Computed values

Ga4In8NPSb10 (space group P3m1) by PBE (remark: doubtful: it includes the strain energy of another functional's geometry) → E_mix (ref. In4Ga2PSb5 and In4Ga2NSb5, both P3m1) 1.243 meV per atom